* trigonal NaSrTlCl6 (P312): r²SCAN lowest Γ-point phonon frequency excluding acoustic modes (imaginary reported as negative) 17.01 cm-1, one-third of the trace of the high-frequency dielectric tensor 2.921, orientationally averaged refractive index in the long-wavelength limit 1.709
* Sc2B3C (Imm2): r²SCAN lowest Γ-point phonon frequency excluding acoustic modes (imaginary reported as negative) 287.4 cm-1
* rhombohedral Hg5Se4Te (R3m): PET-OMat-S (machine-learned potential) lowest Γ-point phonon frequency excluding acoustic modes (imaginary reported as negative) 16.53 cm-1
* tetragonal CsKS (P4_2/mmc), on the lattice of CsRbS: GAM lowest Γ-point phonon frequency excluding acoustic modes (imaginary reported as negative) 43.75 cm-1
* tetragonal YCu4Zn2 (I4/mmm): PBEsol lowest Γ-point phonon frequency excluding acoustic modes (imaginary reported as negative) 102.0 cm-1, phonon resistivity ρph perpendicular to c at T = 300 K 14.14 micro-ohm cm, phonon resistivity ρph parallel to c at T = 300 K 14.20 micro-ohm cm, total EPC strength λ 0.388, electron mean free path at 300 K 7.944 nm
* monoclinic K2HOCl (P2_1/m), +2% uniaxial strain along [001]: r2SCAN+D4 lowest Γ-point phonon frequency excluding acoustic modes (imaginary reported as negative) 57.32 cm-1, one-third of the trace of the high-frequency dielectric tensor 2.281, orientationally averaged refractive index in the long-wavelength limit 1.510
* orthorhombic InGaPSb (Pmm2): N12 lowest Γ-point phonon frequency excluding acoustic modes (imaginary reported as negative) 37.15 cm-1
* rock-salt barium telluride, +3% biaxial strain in the (110) plane: PET-OMat-S (machine-learned potential) lowest Γ-point phonon frequency excluding acoustic modes (imaginary reported as negative) 66.16 cm-1, mean phonon thermal conductivity κph at a temperature of 300 K 3.884 W/(m K), average lattice thermal conductivity of the isotopically pure crystal at 300 K 3.956 W/(m K)
* tetragonal CoAl5 (P4/mmm): MACE-MPA-0 (machine-learned potential) lowest Γ-point phonon frequency excluding acoustic modes (imaginary reported as negative) 70.46 cm-1
* KRbNaBiF6 (F-43m): SevenNet-l3i5 (machine-learned potential) lowest Γ-point phonon frequency excluding acoustic modes (imaginary reported as negative) -79.71 cm-1
* Pt5S3Se5Te2 (P3m1), -3% biaxial strain in the (0001) plane: r2SCAN+D3(BJ) lowest Γ-point phonon frequency excluding acoustic modes (imaginary reported as negative) 10.60 cm-1
* orthorhombic Y4Se3SCl4 (Fmm2), +2.25% shear strain between [100] and [001]: rVV10 lowest Γ-point phonon frequency excluding acoustic modes (imaginary reported as negative) 58.89 cm-1
* orthorhombic CaSn2Se3 (Immm), +2.25% shear strain between [001] and [010]: r²SCAN (remark: doubtful: the cell may not be fully relaxed) lowest Γ-point phonon frequency excluding acoustic modes (imaginary reported as negative) -34.39 cm-1, one-third of the trace of the high-frequency dielectric tensor 15.80
* monoclinic Pb5STe4 (C2/m): PBEsol lowest Γ-point phonon frequency excluding acoustic modes (imaginary reported as negative) 32.60 cm-1
* CsHgF (P4/nmm): r²SCAN lowest Γ-point phonon frequency excluding acoustic modes (imaginary reported as negative) 22.47 cm-1
* orthorhombic MgCuZn2 (Cmmm): MACE-MPA-0 (machine-learned potential) lowest Γ-point phonon frequency excluding acoustic modes (imaginary reported as negative) 92.77 cm-1